Calculated properties

Rh6IrPt (P4/mmm), 1 + 1 superlattice / r²SCAN / volumetric mass density: 14.88 g/cm^3 / average distance from each atom to its closest neighbor: 2.689 angstrom / cell parameter a: 3.827 angstrom / unit-cell parameter c: 7.659 angstrom / avg. distance from Pt to its 12 NNs: 2.723 angstrom / avg. distance from Ir to its 12 NNs: 2.691 angstrom
TlAlPSb (Pmm2) / r²SCAN / volumetric mass density: 5.625 g/cm^3 / average distance from each atom to its closest neighbor: 2.592 angstrom / cell parameter a: 4.281 angstrom / unit-cell edge length b: 4.338 angstrom / unit-cell parameter c: 12.21 angstrom / avg. distance from Sb to its 4 NNs: 2.701 angstrom
Pt3PdCoNiSi3Ge3 (Pm), 1 + 1 superlattice / r²SCAN / volumetric mass density: 10.85 g/cm^3 / average distance from each atom to its closest neighbor: 2.389 angstrom / cell parameter a: 4.910 angstrom / unit-cell edge length b: 3.418 angstrom / unit-cell parameter c: 10.14 angstrom / angle between the a and c axes of the conventional cell: 90.06 °
Ta$_2$NiIrP$_2$ (P2$_1$/m), 4:4 superlattice / r²SCAN / volumetric mass density: 13.70 g/cm^3 / average distance from each atom to its closest neighbor: 2.387 angstrom / cell parameter a: 7.126 angstrom / unit-cell edge length b: 3.664 angstrom / unit-cell parameter c: 12.53 angstrom / angle between the a and c axes of the conventional cell: 90.18 °
Zr$_8$TeSe$_2$S (Cm), 1:1 superlattice / r²SCAN / volumetric mass density: 6.523 g/cm^3 / average distance from each atom to its closest neighbor: 2.772 angstrom / cell parameter a: 25.55 angstrom / unit-cell edge length b: 3.520 angstrom / unit-cell parameter c: 6.102 angstrom / angle between the a and c axes of the conventional cell: 103.7 °
HfTaTeSSe2 (Pm), 1 + 1 superlattice / r²SCAN+rVV10 / volumetric mass density: 7.805 g/cm^3 / average distance from each atom to its closest neighbor: 2.605 angstrom / cell parameter a: 6.286 angstrom / unit-cell edge length b: 3.620 angstrom / unit-cell parameter c: 12.66 angstrom / angle between the a and c axes of the conventional cell: 90.05 °
Ni2PdPtSi2 (P21/m), 2 + 2 superlattice / r²SCAN / volumetric mass density: 10.42 g/cm^3 / average distance from each atom to its closest neighbor: 2.318 angstrom / cell parameter a: 6.034 angstrom / unit-cell edge length b: 3.554 angstrom / unit-cell parameter c: 7.059 angstrom / angle between the a and c axes of the conventional cell: 90.11 °
TiSnS$_4$ (Imma), 1:1 superlattice / r²SCAN / volumetric mass density: 3.719 g/cm^3 / average distance from each atom to its closest neighbor: 2.473 angstrom / cell parameter a: 6.982 angstrom / unit-cell edge length b: 7.332 angstrom / unit-cell parameter c: 10.29 angstrom / avg. distance from Sn to its 6 NNs: 2.565 angstrom
ordered GaTe0.25Se0.25S0.5 (#156), m/n superlattice, m = 2, n = 2 / r²SCAN+D3(BJ) / volumetric mass density: 4.677 g/cm^3 / average distance from each atom to its closest neighbor: 2.428 angstrom / cell parameter a: 3.753 angstrom / unit-cell parameter c: 32.00 angstrom / avg. distance from Te to its 3 NNs: 2.578 angstrom / avg. distance from Se to its 3 NNs: 2.453 angstrom
Cs$_2$LuScTe$_4$ (R$\bar{3}$m), 1:1 superlattice / HSE / volumetric mass density: 5.546 g/cm^3 / average distance from each atom to its closest neighbor: 3.211 angstrom / cell parameter a: 4.415 angstrom / unit-cell parameter c: 52.99 angstrom / avg. distance from Lu to its 6 NNs: 3.054 angstrom / avg. distance from Sc to its 6 NNs: 2.988 angstrom
MgSiSb2 (I-42d) / HSE / volumetric mass density: 4.086 g/cm^3 / average distance from each atom to its closest neighbor: 2.642 angstrom / cell parameter a: 6.379 angstrom / unit-cell parameter c: 11.82 angstrom / avg. distance from Sb to its 4 NNs: 2.701 angstrom
Cu2SiGeAs2S2 (R3m), 2 + 2 superlattice / r²SCAN / volumetric mass density: 4.697 g/cm^3 / average distance from each atom to its closest neighbor: 2.249 angstrom / cell parameter a: 3.807 angstrom / unit-cell parameter c: 74.64 angstrom / avg. distance from Ge to its 4 NNs: 2.392 angstrom / avg. distance from Si to its 4 NNs: 2.342 angstrom